First-principles data

cubic ZrPbO3 | PBE0@PBE | theoretical band gap 4.18 eV
AlSb (space group Cm), starting from the P1 structure | LDA | theoretical band gap 0.00 eV; vs expt.: AlSb (zincblende, F-43m): band gap 1.62 eV